Relaxed structures from a DFT study of the reaction O-H* + Sn(OtBu)4 → O-Sn(OtBu)3* + tBuOH (first ligand exchange) on hydroxylated rutile SnO2(110), with 4.7 terminal OH and 4.7 bridging OH per nm²

They can include metastable forms and reference structures, such as a clean host or a free molecule. Learned potentials proposed many of the starting structures, and made any amorphous part.

A slab (C12H50O111Sn49), relaxed in r2SCAN+rVV10 with the first 90 atoms held:
222
Lattice="11.7086 0 0 4.0184 10.9974 0 0 0 35" pbc="T T F"
H 0.828 0.143 6.003
H 3.453 1.976 6.006
H 6.062 3.806 6
H 8.692 5.643 6.003
H 11.317 7.475 6.007
H 13.927 9.304 6.001
O 2.922 1.295 6.444
O 5.537 3.125 6.444
O 8.164 4.962 6.444
O 10.786 6.794 6.445
O 13.402 8.622 6.445
O 4.319 10.459 6.444
H 6.565 1.755 6.693
H 9.187 3.588 6.692
H 11.807 5.422 6.694
H 2.718 7.256 6.695
H 5.341 9.089 6.694
H 7.963 10.921 6.693
O 7.095 1.01 7.107
O 9.716 2.843 7.107
O 12.337 4.676 7.109
O 3.249 6.51 7.108
O 5.871 8.343 7.108
O 8.492 10.176 7.108
O 9.669 0.12 8.24
O 12.29 1.953 8.241
O 3.202 3.786 8.242
O 5.824 5.618 8.24
O 8.445 7.452 8.241
O 11.066 9.284 8.242
Sn 2.659 1.777 8.392
Sn 5.279 3.61 8.392
Sn 7.901 5.443 8.391
Sn 10.522 7.275 8.392
Sn 13.143 9.109 8.392
Sn 4.056 10.942 8.392
Sn 8.5 1.793 8.464
Sn 11.122 3.626 8.466
Sn 2.034 5.459 8.466
Sn 4.655 7.292 8.465
Sn 7.277 9.125 8.466
Sn 9.898 10.958 8.466
O 4.719 1.633 8.638
O 7.339 3.466 8.635
O 9.961 5.299 8.638
O 12.582 7.132 8.638
O 3.494 8.965 8.635
O 6.116 10.798 8.637
O 7.262 0.776 9.745
O 9.883 2.609 9.745
O 12.504 4.442 9.746
O 3.417 6.274 9.746
O 6.038 8.107 9.745
O 8.659 9.94 9.746
O 11.658 0.071 10.449
O 2.571 1.904 10.45
O 5.192 3.738 10.449
O 7.813 5.57 10.449
O 10.434 7.403 10.45
O 13.056 9.236 10.45
Sn 1.314 0.911 11.747
O 5.114 1.058 11.712
Sn 3.936 2.744 11.747
O 7.735 2.891 11.712
Sn 6.556 4.577 11.747
O 10.356 4.724 11.713
Sn 9.178 6.41 11.747
O 12.977 6.557 11.713
Sn 11.799 8.243 11.747
O 3.89 8.39 11.713
Sn 14.42 10.076 11.748
O 6.511 10.223 11.714
Sn 7.173 0.904 11.802
Sn 9.794 2.737 11.802
Sn 12.415 4.57 11.802
Sn 3.328 6.403 11.802
Sn 5.949 8.236 11.802
Sn 8.57 10.069 11.802
O 9.226 0.759 11.857
O 11.847 2.592 11.857
O 2.76 4.425 11.858
O 5.381 6.258 11.858
O 8.002 8.091 11.858
O 10.623 9.924 11.857
O 2.657 1.782 13.054
O 5.278 3.615 13.054
O 7.899 5.448 13.054
O 10.52 7.28 13.054
O 13.141 9.114 13.054
O 4.054 10.947 13.054
O 7.117 0.977 13.849
O 9.742 2.814 13.848
O 12.358 4.644 13.846
O 3.281 6.461 13.841
O 5.909 8.299 13.841
O 8.537 10.133 13.849
O 9.641 0.165 15.033
O 12.263 2.003 15.032
O 8.421 7.496 15.046
Sn 11.698 0.018 15.102
Sn 2.599 1.844 15.117
Sn 5.226 3.679 15.096
O 3.168 3.824 15.065
Sn 7.853 5.516 15.098
Sn 13.702 5.509 15.14
O 5.796 5.661 15.051
Sn 4.624 7.343 15.132
Sn 10.475 7.352 15.098
Sn 7.249 9.179 15.139
Sn 13.103 9.189 15.112
O 11.046 9.332 15.073
Sn 5.844 0.013 15.166
O 4.658 1.693 15.191
Sn 8.468 1.845 15.152
O 7.286 3.532 15.194
Sn 11.086 3.676 15.161
O 9.911 5.366 15.191
O 12.533 7.202 15.197
O 3.45 9.02 15.164
O 6.072 10.856 15.169
O 7.207 0.86 16.448
O 3.355 6.366 16.43
O 5.988 8.193 16.436
O 9.827 2.689 16.456
O 12.449 4.538 16.453
O 8.589 10.01 16.467
O 11.636 0.116 17.125
O 5.132 3.792 17.147
O 2.492 1.916 17.19
O 7.77 5.654 17.155
O 10.391 7.476 17.156
O 13.076 9.305 17.181
O 5.056 1.116 18.23
O 7.69 2.963 18.274
O 10.299 4.79 18.279
O 12.949 6.626 18.304
Sn 3.883 2.773 18.42
Sn 6.527 4.609 18.412
Sn 9.155 6.457 18.438
Sn 11.789 8.309 18.411
O 3.883 8.437 18.351
O 6.463 10.228 18.424
Sn 1.23 0.925 18.528
Sn 7.115 0.985 18.502
Sn 9.755 2.799 18.522
Sn 12.364 4.647 18.511
Sn 3.287 6.46 18.465
Sn 5.915 8.273 18.473
Sn 8.531 10.14 18.529
Sn 14.436 10.169 18.509
O 9.161 0.816 18.648
O 11.824 2.671 18.646
O 5.358 6.27 18.568
O 10.609 9.962 18.634
O 2.736 4.467 18.664
O 7.972 8.119 18.721
O 2.698 1.757 19.827
O 5.299 3.57 19.78
O 7.905 5.436 19.799
O 10.581 7.245 19.78
O 13.148 9.087 19.819
O 4.023 10.981 19.777
H 5.835 2.808 20.17
H 8.419 4.699 20.237
H 11.122 6.488 20.168
H 13.664 8.364 20.248
H 3.224 1.034 20.261
O 6.784 1.44 20.452
O 9.488 3.299 20.473
O 12.091 5.124 20.469
O 3.162 6.942 20.457
O 8.422 10.695 20.468
O 5.582 8.084 20.611
H 4.668 7.664 20.658
H 6.126 0.794 20.769
H 8.982 2.606 20.92
H 11.513 4.454 20.865
H 2.768 6.229 20.977
H 8.348 9.937 21.081
H 10.734 9.121 21.733
H 5.758 10.444 21.677
H 3.526 9.381 21.802
H 4.421 4.848 21.885
H 10.194 6.664 22.107
O 8.261 8.501 22.131
H 6.36 3.321 22.372
Sn 6.479 7.736 22.375
H 1.201 0.823 22.605
H 14.574 10.704 22.743
C 5.649 10.821 22.699
O 6.7 5.851 22.789
C 10.397 9.314 22.752
C 15.095 9.747 22.82
H 10.032 10.341 22.813
C 4.383 5.136 22.938
H 4.001 6.159 23.029
C 9.817 6.897 23.101
C 9.304 8.328 23.142
H 6.631 10.907 23.17
H 9.022 6.189 23.346
C 6.325 3.624 23.418
H 14.472 9.045 23.378
H 11.25 9.21 23.426
H 3.681 4.475 23.452
C 5.773 5.038 23.548
C 4.732 9.916 23.511
O 5.327 8.6 23.691
H 7.336 3.576 23.825
H 10.63 6.769 23.82
H 5.694 2.919 23.964
C 8.737 8.658 24.517
H 8.302 9.659 24.529
H 7.962 7.941 24.81
H 11.767 0.434 24.905
C 4.558 10.452 24.927
C 5.775 5.497 25
H 5.414 6.525 25.08
H 9.522 8.611 25.274
H 6.787 5.443 25.408
H 5.528 10.547 25.418
H 3.938 9.771 25.512
H 5.127 4.86 25.606

A slab (C12H50O111Sn49), relaxed in r2SCAN+rVV10 with the first 90 atoms held:
222
Lattice="11.7086 0 0 4.0184 10.9974 0 0 0 35" pbc="T T F"
H 0.828 0.143 6.003
H 3.453 1.976 6.006
H 6.062 3.806 6
H 8.692 5.643 6.003
H 11.317 7.475 6.007
H 13.927 9.304 6.001
O 2.922 1.295 6.444
O 5.537 3.125 6.444
O 8.164 4.962 6.444
O 10.786 6.794 6.445
O 13.402 8.622 6.445
O 4.319 10.459 6.444
H 6.565 1.755 6.693
H 9.187 3.588 6.692
H 11.807 5.422 6.694
H 2.718 7.256 6.695
H 5.341 9.089 6.694
H 7.963 10.921 6.693
O 7.095 1.01 7.107
O 9.716 2.843 7.107
O 12.337 4.676 7.109
O 3.249 6.51 7.108
O 5.871 8.343 7.108
O 8.492 10.176 7.108
O 9.669 0.12 8.24
O 12.29 1.953 8.241
O 3.202 3.786 8.242
O 5.824 5.618 8.24
O 8.445 7.452 8.241
O 11.066 9.284 8.242
Sn 2.659 1.777 8.392
Sn 5.279 3.61 8.392
Sn 7.901 5.443 8.391
Sn 10.522 7.275 8.392
Sn 13.143 9.109 8.392
Sn 4.056 10.942 8.392
Sn 8.5 1.793 8.464
Sn 11.122 3.626 8.466
Sn 2.034 5.459 8.466
Sn 4.655 7.292 8.465
Sn 7.277 9.125 8.466
Sn 9.898 10.958 8.466
O 4.719 1.633 8.638
O 7.339 3.466 8.635
O 9.961 5.299 8.638
O 12.582 7.132 8.638
O 3.494 8.965 8.635
O 6.116 10.798 8.637
O 7.262 0.776 9.745
O 9.883 2.609 9.745
O 12.504 4.442 9.746
O 3.417 6.274 9.746
O 6.038 8.107 9.745
O 8.659 9.94 9.746
O 11.658 0.071 10.449
O 2.571 1.904 10.45
O 5.192 3.738 10.449
O 7.813 5.57 10.449
O 10.434 7.403 10.45
O 13.056 9.236 10.45
Sn 1.314 0.911 11.747
O 5.114 1.058 11.712
Sn 3.936 2.744 11.747
O 7.735 2.891 11.712
Sn 6.556 4.577 11.747
O 10.356 4.724 11.713
Sn 9.178 6.41 11.747
O 12.977 6.557 11.713
Sn 11.799 8.243 11.747
O 3.89 8.39 11.713
Sn 14.42 10.076 11.748
O 6.511 10.223 11.714
Sn 7.173 0.904 11.802
Sn 9.794 2.737 11.802
Sn 12.415 4.57 11.802
Sn 3.328 6.403 11.802
Sn 5.949 8.236 11.802
Sn 8.57 10.069 11.802
O 9.226 0.759 11.857
O 11.847 2.592 11.857
O 2.76 4.425 11.858
O 5.381 6.258 11.858
O 8.002 8.091 11.858
O 10.623 9.924 11.857
O 2.657 1.782 13.054
O 5.278 3.615 13.054
O 7.899 5.448 13.054
O 10.52 7.28 13.054
O 13.141 9.114 13.054
O 4.054 10.947 13.054
O 7.117 0.977 13.849
O 9.742 2.814 13.848
O 12.358 4.644 13.846
O 3.28 6.461 13.841
O 5.909 8.299 13.841
O 8.537 10.133 13.849
O 9.641 0.165 15.033
O 12.263 2.003 15.032
O 8.421 7.496 15.046
Sn 11.698 0.018 15.102
Sn 2.599 1.844 15.117
Sn 5.226 3.678 15.096
O 3.168 3.824 15.065
Sn 7.853 5.516 15.098
Sn 13.702 5.509 15.14
O 5.796 5.661 15.051
Sn 4.624 7.343 15.132
Sn 10.475 7.352 15.098
Sn 7.25 9.179 15.138
Sn 13.104 9.189 15.112
O 11.046 9.332 15.073
Sn 5.844 0.013 15.166
O 4.658 1.693 15.191
Sn 8.468 1.845 15.152
O 7.286 3.532 15.194
Sn 11.086 3.676 15.161
O 9.911 5.366 15.191
O 12.533 7.202 15.197
O 3.45 9.02 15.164
O 6.072 10.856 15.169
O 7.207 0.859 16.449
O 3.355 6.365 16.43
O 5.988 8.193 16.435
O 9.827 2.689 16.456
O 12.449 4.537 16.454
O 8.59 10.01 16.466
O 11.635 0.117 17.125
O 5.132 3.791 17.147
O 2.49 1.916 17.191
O 7.771 5.652 17.154
O 10.391 7.476 17.156
O 13.076 9.306 17.182
O 5.056 1.115 18.231
O 7.689 2.963 18.275
O 10.3 4.791 18.278
O 12.95 6.626 18.306
Sn 3.883 2.772 18.42
Sn 6.526 4.609 18.412
Sn 9.156 6.457 18.437
Sn 11.789 8.309 18.411
O 3.883 8.437 18.351
O 6.462 10.228 18.421
Sn 1.229 0.924 18.53
Sn 7.115 0.984 18.503
Sn 9.754 2.801 18.522
Sn 12.364 4.647 18.513
Sn 3.288 6.46 18.464
Sn 5.915 8.272 18.471
Sn 8.53 10.14 18.528
Sn 14.436 10.169 18.51
O 9.162 0.817 18.65
O 11.823 2.67 18.648
O 5.358 6.269 18.564
O 10.608 9.962 18.635
O 2.737 4.467 18.665
O 7.973 8.119 18.718
O 2.697 1.757 19.827
O 5.3 3.57 19.78
O 7.903 5.442 19.8
O 10.581 7.243 19.779
O 13.148 9.087 19.819
O 4.022 10.979 19.779
H 5.835 2.807 20.169
H 8.417 4.704 20.238
H 11.123 6.487 20.167
H 13.664 8.365 20.249
H 3.222 1.032 20.261
O 6.783 1.437 20.453
O 9.483 3.312 20.471
O 12.091 5.122 20.471
O 3.17 6.941 20.456
O 8.414 10.692 20.468
O 5.589 8.078 20.605
H 4.672 7.664 20.652
H 6.125 0.791 20.77
H 8.984 2.618 20.924
H 11.509 4.455 20.865
H 2.785 6.229 20.982
H 8.333 9.932 21.076
H 10.738 9.086 21.684
H 5.716 10.409 21.71
H 3.511 9.315 21.813
H 4.393 4.816 21.88
H 10.18 6.635 22.106
O 8.262 8.477 22.115
H 6.316 3.26 22.363
Sn 6.495 7.677 22.354
H 1.125 0.751 22.67
C 10.406 9.301 22.7
H 10.043 10.329 22.741
C 5.601 10.759 22.74
O 6.699 5.786 22.758
C 15.076 9.624 22.848
H 14.514 10.56 22.826
C 4.368 5.112 22.93
H 4.003 6.142 23.018
C 9.827 6.892 23.103
C 9.315 8.325 23.12
H 6.582 10.861 23.21
C 6.287 3.57 23.408
H 9.041 6.189 23.385
H 14.487 8.869 23.374
H 11.263 9.212 23.37
H 3.66 4.468 23.455
C 5.762 4.995 23.53
C 4.712 9.814 23.537
O 5.341 8.511 23.688
H 7.297 3.505 23.816
H 10.66 6.784 23.802
H 5.642 2.88 23.958
C 8.763 8.688 24.492
H 8.354 9.7 24.491
H 7.972 7.996 24.801
H 11.712 0.281 24.969
C 5.782 5.46 24.981
C 4.531 10.312 24.965
H 5.44 6.495 25.058
H 9.552 8.634 25.244
H 6.795 5.389 25.382
H 3.935 9.6 25.538
H 5.501 10.424 25.453
H 5.126 4.839 25.593
